NiSn4 [P4/nbm], (100) surface, 6.3 Å film
functional: PBEsol
remark: doubtful
electron work function: 4.2 eV

ThRh2B2C [I4/mmm], (100) surface, 3.8 Å film
functional: HSE06
electron work function: 4.2 eV

tungsten tin sulfide (WSnS4) [Pmmn, No. 59], sheet, 1 monolayer
functional: optB86b-vdW
electron work function: 6.0 eV

intermetallic PtNi3 [R-3m, No. 166], (11-20) surface, 3.9-Å-thick slab
functional: PBEsol
electron work function: 4.9 eV

intermetallic Mg4YCu2 [R-3m, No. 166], (10-11) surface, 4.1-Å-thick slab
functional: HSE06
electron work function: 3.4 eV

intermetallic Nb2PtGa3 [P63/mmc, No. 194], (10-10) surface, 8.9-Å-thick slab
functional: r2SCAN
electron work function: 4.2 eV

palladium tin selenide (PdSnSe2), (11-20) film, ca. 8 Å thick, in the ordered crystal's own setting, outermost Sn sites occupied by Ge
functional: r2SCAN
electron work function: 4.8 eV

PtGeSb [P21/c, No. 14], (010) surface, 12.9-Å-thick slab
functional: PBEsol
electron work function: 4.7 eV

intermetallic Ru2NiCuAl4 [I4mm, No. 107], (100) surface, 6.0-Å-thick slab
functional: HSE12s
electron work function: 4.7 eV

intermetallic Ru2NiCu [P4/mmm, No. 123], (110) surface, 9.0-Å-thick slab
functional: HSE06
electron work function: 4.6 eV

manganese zirconium sulfide (MnZrS3) [P21/m, No. 11], (100) surface, 13.9-Å-thick slab
functional: PBEsol+SOC
electron work function: 5.0 eV

Fe3CoNi, (11-20) film, about 7 Å thick, with Mn for the outermost Fe
functional: HSE06
remark: doubtful
electron work function: 3.7 eV

titanium tantalum tungsten nitride (TiTa2WN4) [P3m1, No. 156], (11-20) surface, 4.3-Å-thick slab
functional: r2SCAN
electron work function: 4.2 eV

intermetallic NbZnGa [P4/nmm, No. 129], (100) surface, 9.2-Å-thick slab
functional: r2SCAN+SOC
electron work function: 4.4 eV

intermetallic CaFeSn3 [I4mm, No. 107], (100) surface, 4.7-Å-thick slab
functional: SCAN+rVV10
remark: doubtful
electron work function: 4.1 eV

Ti5MnIr6 [P2/m], (001) surface, 19.8 Å film
functional: HSE06
remark: not the ground state
electron work function: 4.6 eV

mercury niobium fluoride (Hg2NbF6) [P-31m, No. 162], (10-10) surface, 17.3-Å-thick slab
functional: r2SCAN
remark: doubtful
electron work function: 6.4 eV

ordered Ti2In0.5Ga0.5 [C2/m, No. 12], (110) surface, 11.4-Å-thick slab
functional: PBEsol
electron work function: 3.3 eV

titanium manganese antimonide (TiMnSb) [Pnma, No. 62], (010) surface, 7.6-Å-thick slab
functional: r2SCAN+rVV10
remark: doubtful
electron work function: 4.1 eV

CsCl-type AgCd, (110) surface, 11.7-Å-thick slab
functional: LDA
remark: doubtful: the cells may differ in a second way, such as a distortion that only some of them made, so their differences needn't come from the stated change
electron work function: 4.8 eV

Mg3La4Sc [P4/mmm], (110) surface, 5.5 Å film
functional: HSE06
remark: doubtful: the cells may differ in a second way, such as a distortion that only some of them made, so their differences needn't come from the stated change
electron work function: 2.8 eV

yttrium manganese germanide (YMn2Ge2) [I4/mmm, No. 139], (100) surface, 3.9-Å-thick slab
functional: PBEsol
electron work function: 4.3 eV

VSe2 (vanadium diselenide), Cl_Se defect in a sheet, 1-in-24 replacement
functional: r2SCAN
electron work function: 5.3 eV

intermetallic Fe4Ni3 [R3m, No. 160], (11-20) surface, 3.7-Å-thick slab
functional: r2SCAN
electron work function: 4.0 eV

hafnium platinum aluminum antimonide (Hf2Pt2AlSb) [I-42d, No. 122], (110) surface, 4.4-Å-thick slab
functional: HLE16
electron work function: 4.4 eV

indium germanide (In5Ge) [Cmmm, No. 65], (010) surface, 8.2-Å-thick slab
functional: HSE06
remark: doubtful
electron work function: 3.9 eV

Ba8La [I4/mmm], (100) surface, 6.3 Å film
functional: PBEsol
electron work function: 2.5 eV

TiS2 (titanium(IV) sulfide), Te_S defect in a sheet, 1-in-24 replacement
functional: PBEsol
remark: doubtful
electron work function: 5.6 eV

intermetallic IrCo2Ni [P-6m2, No. 187], (11-20) surface, 3.9-Å-thick slab
functional: HSE06
electron work function: 4.4 eV

fluorite-type AuIn2, (311) surface, 9.9-Å-thick slab
functional: HSE06
electron work function: 4.3 eV

Ir5Pd [P-3m1], (10-10) surface, 7.0 Å film
functional: r2SCAN
electron work function: 5.2 eV

calcium rhodium antimonide (Ca2Rh2Sb) [C2/c, No. 15], (100) surface, 14.4-Å-thick slab
functional: r2SCAN+SOC
electron work function: 3.3 eV